Computed values

Q: What does r²SCAN give for tetragonal La3MgAg4 (space group P4/mmm, No. 123)?
A: The B0 is 54 GPa.

Q: What does r²SCAN give for rhombohedral Ni2AgSi4 (space group R-3m, No. 166)?
A: The B0 is 138 GPa.

Q: What does r²SCAN give for tetragonal MgMnCu4Zn2 (space group P4/mmm, No. 123)?
A: The B0 is 111 GPa.

Task: estimate the r²SCAN result for BaNiN (space group Pnma).
Answer: B0 62 GPa

Q: What does r²SCAN give for tetragonal MgPtGa3 (space group I4mm, No. 107)?
A: The B0 is 88 GPa.

Task: estimate the r²SCAN result for Sc8GeAs3Te4 (space group R-3m).
Answer: B0 77 GPa

Q: What does r²SCAN give for orthorhombic Ag5AuZn6 (space group Immm, No. 71)?
A: The B0 is 111 GPa.

Q: What does r²SCAN give for Ti5Mn4Fe (space group P4/mmm)?
A: The B0 is 67 GPa.

Q: What does r²SCAN+rVV10 give for IrSbS4 (space group C2/m)?
A: The B0 is 44 GPa.

Q: What does r²SCAN+rVV10 give for monoclinic ordered In0.5Al0.5I2 (space group P2_1/m, No. 11)?
A: The B0 is 11 GPa.

Task: estimate the r²SCAN+rVV10 result for alpha-Cs3Sb2Cl9 (space group P-3m1).
Answer: B0 16 GPa

Task: estimate the r²SCAN result for monoclinic Mn2RhIr6 (space group C2/m, No. 12).
Answer: B0 275 GPa

Task: estimate the r²SCAN+rVV10 result for C8H12MnN10O2 (space group Cc).
Answer: B0 19 GPa

Task: estimate the r²SCAN result for NiIrPt2 (space group R3m).
Answer: B0 265 GPa

Task: estimate the r²SCAN result for tetragonal Sc3CoCu2 (space group P4/mmm, No. 123).
Answer: B0 97 GPa

Q: What does r²SCAN give for YCrSe3 (space group Pnma)?
A: The B0 is 68 GPa.